With DFT-LDA, we obtain for a (110)-oriented PdNi3 surface (space group Pmmm) (8.3 Å thick film) an average DOS within approximately ±0.2 eV of the Fermi level of 1.824 states/eV per atom, an electron spin polarization in an energy window around EF of -78.69 % and a maximum atom-resolved spin moment of 0.713 Bohr magnetons.
Calculations on a (10-10)-oriented Zr2TiN3 surface (space group P-3m1) (10.9 Å thick film) with GGA-PBE yield an average DOS within approximately ±0.2 eV of the Fermi level of 0.386 states/eV per atom.
Calculations on TaSnS2Se2 (space group Pm) with rev-vdW-DF2 yield an average DOS within approximately ±0.2 eV of the Fermi level of 0.389 states/eV per atom, an isotropic shear modulus μ (Hill approximation) of 19.38 GPa, a Hill Young's modulus EH of 48.16 GPa and a ν_VRH of 0.242.
With r2SCAN+rVV10, we obtain for the (001) surface of Ta2MoSi6 (space group C222) (19.6 Å film) an average DOS within approximately ±0.2 eV of the Fermi level of 0.460 states/eV per atom.